DFT results

PET-MAD-S 1.6 (machine-learned potential) run on Ge2N2O (No. 36), (100) biaxial strain, ε = +1% finished: energy difference ΔE with respect to the unstrained lattice = 1.545 meV atom⁻¹, average in-plane stress (tensile positive) = 1.841 GPa
PBE run on KLiSe (P4/nmm), +0.8% uniaxial strain along [100] finished: energy difference ΔE with respect to the unstrained lattice = 0.199 meV atom⁻¹, uniaxial stress (tension positive) = 0.310 GPa
PBE+D3(BJ) run on Al3InP4 (P-43m), +1% uniaxial strain along [001], other dimensions held finished: energy difference ΔE with respect to the unstrained lattice = 0.804 meV atom⁻¹, uniaxial stress (tension positive) = 1.167 GPa
PET-OMat-S (machine-learned potential) run on CrVO3 (R3c), -0.5% biaxial strain in the (0001) plane finished: energy difference ΔE with respect to the unstrained lattice = 0.536 meV atom⁻¹, average in-plane stress (tensile positive) = -1.624 GPa
PET-OMat-S (machine-learned potential) run on Ti2Ni2AlSb (No. 160), (0001) biaxial strain, ε = +0.8% finished: energy difference ΔE with respect to the unstrained lattice = 1.476 meV atom⁻¹, average in-plane stress (tensile positive) = 1.785 GPa
PBE+D3(BJ) run on platinum disulfide (No. 164), -0.8% axial strain in the [1-100] direction finished: energy difference ΔE with respect to the unstrained lattice = 0.601 meV atom⁻¹, uniaxial stress (tension positive) = -1.376 GPa
MACE-MPA-0+D3(BJ) (machine-learned potential) run on ordered Si0.5Sn0.5 (No. 8), (001) biaxial strain, ε = +1% finished: energy difference ΔE with respect to the unstrained lattice = 1.396 meV atom⁻¹, average in-plane stress (tensile positive) = 0.833 GPa
rSCAN run on rock-salt SrTe (Fm-3m), +2.4% uniaxial strain along [001] finished: energy difference ΔE with respect to the unstrained lattice = 4.617 meV atom⁻¹, uniaxial stress (tension positive) = 1.637 GPa
r2SCAN run on corundum-type Mg4Ta2O9, (11-20) biaxial strain, ε = -1.2% finished: energy difference ΔE with respect to the unstrained lattice = 3.326 meV atom⁻¹, average in-plane stress (tensile positive) = -3.901 GPa
PET-OMat-S+D3(BJ) (machine-learned potential) run on ordered In0.5Ga0.5Se, nanosheet, uniaxial ε = +2% along the shortest lattice translation finished: energy difference ΔE with respect to the unstrained lattice = 2.107 meV atom⁻¹, uniaxial membrane stress (negative in compression) = 1.012 N/m
PBEsol run on RuCo2Cu (No. 44), -3% axial strain in the [010] direction (remark: doubtful) finished: energy difference ΔE with respect to the unstrained lattice = 10.69 meV atom⁻¹
bond-order (force field) run on ordered Cd0.5Zn0.5Te (No. 25), (001)-plane biaxial strain: +1.5%, cell clamped out of plane finished: energy difference ΔE with respect to the unstrained lattice = 4.199 meV atom⁻¹, average in-plane stress (tensile positive) = 1.421 GPa
PBEsol run on TiSn3S8 (No. 166), (0001)-plane biaxial strain: +2.25%, cell clamped out of plane finished: energy difference ΔE with respect to the unstrained lattice = 6.132 meV atom⁻¹, average in-plane stress (tensile positive) = 1.991 GPa
MACE-MPA-0 (machine-learned potential) run on SnPbGe2 (P-4m2), +1.5% uniaxial strain along [100], other dimensions held finished: energy difference ΔE with respect to the unstrained lattice = 1.206 meV atom⁻¹, uniaxial stress (tension positive) = 0.825 GPa
SevenNet-0 (machine-learned potential) run on SiGe3C4 (P-43m), -1% uniaxial strain along [001] finished: energy difference ΔE with respect to the unstrained lattice = 0.725 meV atom⁻¹, uniaxial stress (tension positive) = -1.983 GPa
PET-OMAD-S (machine-learned potential) run on SnPbGeSi (Pmm2), -3% biaxial strain in the (001) plane finished: energy difference ΔE with respect to the unstrained lattice = 11.46 meV atom⁻¹, average in-plane stress (tensile positive) = -2.178 GPa
PET-OMat-S+D3(BJ) (machine-learned potential) run on delafossite CuInO2 (R-3m), +2% biaxial strain in the (0001) plane, other dimensions held finished: energy difference ΔE with respect to the unstrained lattice = 8.046 meV atom⁻¹, average in-plane stress (tensile positive) = 4.413 GPa
SevenNet-l3i5 (machine-learned potential) run on ScCu2InO4 (No. 12), (010) biaxial strain, ε = -3% finished: energy difference ΔE with respect to the unstrained lattice = 21.13 meV atom⁻¹, average in-plane stress (tensile positive) = -8.412 GPa
r2SCAN run on InGa5As6 (No. 156), -3% axial strain in the [0001] direction finished: energy difference ΔE with respect to the unstrained lattice = 10.25 meV atom⁻¹, uniaxial stress (tension positive) = -4.657 GPa
PET-OMat-S+D3(BJ) (machine-learned potential) run on In6As5N (No. 157), (0001) biaxial strain, ε = -1.2% finished: energy difference ΔE with respect to the unstrained lattice = 2.924 meV atom⁻¹, average in-plane stress (tensile positive) = -1.528 GPa
PET-OMAD-S (machine-learned potential) run on Pb2ZrNbO6 (No. 123), +1% axial strain in the [001] direction finished: energy difference ΔE with respect to the unstrained lattice = 1.144 meV atom⁻¹, uniaxial stress (tension positive) = 2.626 GPa
PET-OMat-S (machine-learned potential) run on ScTlS2 (P63/mmc), +1.2% biaxial strain in the (10-10) plane finished: energy difference ΔE with respect to the unstrained lattice = 2.168 meV atom⁻¹, average in-plane stress (tensile positive) = 1.201 GPa
SevenNet-0 (machine-learned potential) run on In2GeSiO7 (Cm), +1.6% biaxial strain in the (100) plane, other dimensions held finished: energy difference ΔE with respect to the unstrained lattice = 5.903 meV atom⁻¹, average in-plane stress (tensile positive) = 4.446 GPa
PET-MAD-S 1.6 (machine-learned potential) run on GaAl3O6 (Cm), +1.5% biaxial strain in the (001) plane, other dimensions held finished: energy difference ΔE with respect to the unstrained lattice = 5.978 meV atom⁻¹, average in-plane stress (tensile positive) = 6.402 GPa